Calculated properties

DD-PBE0 on HSE06 geometries run on alpha-Al2O3 in No. 167, interstitial hydrogen atom neighboring an interstitial hydrogen atom, charge +1, spin 1/2, about C1 symmetry, nucleus: Al with 6 O at 1.90 to 1.93 Å and 1 H at 1.98 Å, 1.98 Å from the atom with the most spin (remark: this charge is never the stable one) finished: aluminum-27 nuclear quadrupole coupling eQV_zz/h = 0.24 MHz, Voronoi spin population of the atom = -0.002 electrons
PBEsol on r²SCAN geometries run on GaN in No. 186, I1-type BSF on (0001), with 2×10²⁰ free electrons per cm³ (remark: not checked against measurements) finished: planar fault energy = 18.6 mJ/m²
rev-vdW-DF2//r²SCAN+rVV10 run on rearranged OH-terminated amorphous InGaZnO4 after adsorption of 0.9 HF/nm², removal of one surface atom as H2O(g), 1.16 nm² cell (remark: not checked against measurements; an upper bound; one patch of a glass that a learned potential made) finished: energy required for removal at the least strongly held site found, any ligands being taken from the surface = 1.55 eV
transition-state theory on optB88-vdW//r²SCAN+rVV10 run on a-HfO2 (6.7 OH/nm²), reaction O-H* + HfCp2Cl2 → O-Hf(C5H5)2Cl* + HCl (HfCp2Cl2 = dichlorobis(cyclopentadienyl)hafnium) at a full inhibitor layer of aniline (bound by aniline + OH* → C6H6N* + H2O; 4.2 per nm²), less one molecule per cell,, 1.19 nm² cell, gas at 10 Pa (remark: not checked against measurements; a surface atom is drawn up, over an unknown barrier; from a constrained structure, not a true saddle; one patch of a glass that a learned potential made; with estimated vibrations) finished: log₁₀ of the net reaction rate per surface site (s⁻¹) at 150 °C, side reactions ignored = -12.1, log₁₀ of the net reaction rate per surface site (s⁻¹) at 250 °C, side reactions ignored = -9.5, log₁₀ of the net reaction rate per surface site (s⁻¹) at 350 °C, side reactions ignored = -7.8
LAK on r²SCAN geometries run on In-Ga-O in the amorphous phase (In:Ga at. ratio 2:1), O atom (bonded to 2 In and 1 Ga; 2.67 Å from the defect) at interstitial H (charge -1; as H on metal; nearest metals In at 1.9 Å, In at 1.9 Å, Ga at 2.5 Å, Ga at 2.6 Å and In at 3.2 Å) (remark: such values missed their lab check; a learned potential made the glass; usually not the lowest form at this charge; includes a lasting rearrangement of the glass) finished: ¹⁷O quadrupole coupling constant (C_Q) = 4.07 MHz
r²SCAN run on a-InGaZnO (In:Ga:Zn = 5:1:6), O atom (bonded to 1 In, 1 Ga and 2 Zn; 2.74 Å from the defect) at an O vacancy holding one H (charge +1; as H on metal; the missing O was bonded to 2 In and 2 Zn; nearest metals Zn at 1.9 Å, In at 2.0 Å, In at 2.2 Å, Zn at 2.4 Å and Zn at 3.0 Å) (remark: such values missed their lab check; a learned potential made the glass; the sign means little, as η is near 1) finished: ¹⁷O quadrupole coupling constant (C_Q) = -2.40 MHz, η_Q = 0.97
HSE run on wz-AlN:Mg,Sn with 8.33% Mg and 8.33% Sn as percentages of all cation sites, stress-free, one quasi-random Al40Mg4Sn4N48 cell (remark: the same calculation in r2SCAN+rVV10 missed its lab check) finished: ε∞ (E ⊥ c) = 4.33, high-frequency relative permittivity ε_∞ along c = 4.54
r²SCAN on r²SCAN+rVV10 geometries run on Si(100)-(2×1) with every dimer capped by one OH and one H, the OH groups aligned on one side of the row, Cl atom (bonded to Si of the surface; one of 2 alike) of reacted Cl2 (split into 2 × Cl (on Si)), coverage 0.85 per nm² (remark: other products may be lower) finished: ground-state partial charge on Cl from Bader analysis = -0.77 e, Cl Bader charge (core-hole state, incl. hole charge) = -0.03 e, adsorbate's uptake of Bader electrons in response to core ionisation (overstates the charge transfer) = 0.24
r²SCAN run on amorphous In-Ga oxide (In:Ga = 1:1), O atom (bonded to 2 In and 2 Ga at 1.89 to 2.21 Å), defect-free, quenched sample 3 (remark: such values missed their lab check; a learned potential made the glass; the sign means little, as η is near 1) finished: ¹⁷O quadrupole coupling constant (C_Q) = -0.92 MHz, η_Q = 0.95
ωB97M-V//ωB97X-D3(BJ) run on gaseous RuO2, name: ruthenium dioxide (remark: unsure, as CCSD(T) disagrees) finished: vertical IE = 10.41 eV
B2GP-PLYP-D3(BJ)//ωB97X-D3(BJ) run on gas-phase dissociative electron attachment e⁻ + Al(C5Me5)Me → Al(C5Me5) + CH3⁻ (remark: not checked against measurements) finished: E_th (thermochemical, 0 K) = 1.09 eV
r²SCAN+rVV10 on r²SCAN geometries run on interstitially incorporated Co in amorphous Si3N4, charge +1, mean over cells (remark: not checked against measurements; a learned potential made the glass; the guest binds to a flaw of the glass in some cells; a lower path may be missing) finished: E_m for migration 10 Å away from the lowest-energy site = 2.61 eV
ωB97M-V//ωB97X-D3(BJ) run on gas-phase dissociation GeH2(PMe3)⁺ → GeH2 + PMe3⁺ (remark: not checked against measurements) finished: dissociation energy (T = 0 K) = 2.33 eV
TASK run on O vacancy close to the Si(001)/HfO2 interface, 3.8 Å into the amorphous HfO2 from interface 1, the upper (001) face of Si against HfO2, at a site bonded to 4 Hf (remark: one site in one model; shallow levels aren't counted; a lower structure may be missing) finished: charge state of lowest formation energy over the whole Si band gap = 2 e
LDA run on anatase polymorph of TiO2, (112) film at -3% biaxial strain, space group C2/c (remark: not checked against measurements) finished: theoretical energy gap = 2.07 eV
LAK run on Lu6Ni2Sn in Immm, r2SCAN structure, axes a < b < c finished: Sharvin conductance per unit area through the (111) plane = 0.157 ×10¹⁵ S/m²
r²SCAN+rVV10 run on single Li atom on freestanding 1H-MoSe2 monolayer with one Se vacancy in the top Se layer, at the transition state for passing through (remark: the top is a crossing of two electronic states) finished: z (mid-plane of the sheet = 0) = -0.46 Å, Bader charge of Li = 0.80 e, Hirshfeld spin moment of Li = 0.03 μB, N↑ − N↓ = 1 μB, nearest-neighbor Li–Mo distance = 2.26 Å, nearest-neighbor Li–Se distance = 2.29 Å
HSE06-D3(BJ)//r²SCAN+rVV10 run on a-Si3N4 with 4.3 NH2/nm² and 4.3 NH/nm², etch step (*N)3Si(NH2) + HF(g) + NH3(g) → (*N)3SiF + NH3(g) + NH3(g) (HF replacing NH2, with NH3 as the proton's relay), at the Si that starts bonded to N at 1.72, N at 1.75, N at 1.77 and N at 1.77 Å, whose 1.72 Å bond breaks, 1.16 nm² cell (remark: not checked against measurements; a lower adsorbed state, with the proton already passed, may exist; a proton is already shared or passed in the adsorbed state; one patch of a glass that a learned potential made; one site of one small amorphous model; the surface is metastable, as it has a lower form) finished: pre-reaction coadsorption energy of the two molecules (negative values indicate binding) = -1.51 eV
RPA@PBEsol//r²SCAN+rVV10 run on HF adsorbed on θ-TaN(0001), with a full layer of NH in the places of the next N, coverage 1.12 per nm², intact (remark: not checked against measurements; an idealized termination) finished: adsorbate binding energy E_b (more negative = stronger binding) = -0.33 eV
GGA-PBEsol run on RP Sr4Ti3O10, (001) film at -2% biaxial strain, space group Cmce, the ideal Ruddlesden-Popper cell's axes a ≤ b (remark: not checked against measurements) finished: unit-cell dimension a = 3.809 Å, lattice parameter b = 3.809 Å, lattice constant c = 28.484 Å, formula unit volume V_fu = 206.61 Å3, average cation–anion–cation bond angle between linked octahedra = 171.0 degrees
RPBE ΔSCF on r²SCAN+rVV10 geometries run on bare Ir(111), surface Ir atom (bonded to 9 Ir, and to Cl of the adsorbate; level with the adsorbate-free surface's top heavy atom; one of 6 alike) beside reacted PCl3 (split into ClP (on Ir) and 2 × Cl (on Ir)), coverage 0.98 per nm² (remark: its lab check passed, but had no case like this; other products may be lower) finished: Ir 4f7/2 core-level binding energy (CLBE, Fermi-level reference, aligned to one measured peak) = 60.50 eV, E_B(Ir 4f7/2) − E_B(substrate Ir 4f7/2) = -0.30 eV
HSE run on rutile GeO2, copper atom occupying a germanium lattice site, charge -1, spin 1, about D2h symmetry, nucleus: O with 3 Ge at 1.87 to 1.91 Å, 4.43 Å from the atom with the most spin, mean of 8 alike finished: ¹⁷O A_iso = -0.83 MHz, anisotropic part b of the ¹⁷O hyperfine interaction (A∥ = a_iso + 2b) = -0.65 MHz, ¹⁷O quadrupole coupling constant = 8.14 MHz, quadrupolar asymmetry parameter η_Q = 0.12, Voronoi spin population of the atom = 0.006 electrons, net p-electron spin within the atom's projector augmented-wave sphere = 0.005 electrons
scalar-relativistic ωB97M-V run on single gas-phase pair of neutral N and Cr atoms, lowest electronic state found, relative to the separate atoms (remark: not checked against measurements) finished: pair potential V(r) at r = 0.8 Å = 57.21 eV, pair potential V(r) at r = 0.9 Å = 30.04 eV, pair potential V(r) at r = 1 Å = 15.01 eV, pair potential V(r) at r = 1.1 Å = 6.350 eV, pair potential V(r) at r = 1.2 Å = 1.318 eV, pair potential V(r) at r = 1.3 Å = -1.441 eV
harmonic transition-state theory on r²SCAN+rVV10//rev-vdW-DF2 run on the reaction RhF6* + AlI3* → RhF5* + AlFI3* on Al/Rh-terminated RhAl(110) (remark: the same calculation in rev-vdW-DF2 missed its lab check on barriers; an adsorbate has partly split; no saddle, as the path falls straight to the products; further bonds break past the saddle) finished: lg(k_rev/s⁻¹) at 300 °C, site-normalised, unit coverages = -29.3